DFT results

HSE06 hybrid DFT run on Ga2In2BAs5 (#160) finished: electronic DOS in a window of about ±0.4 eV centered on the Fermi energy = 0.035 states/eV per atom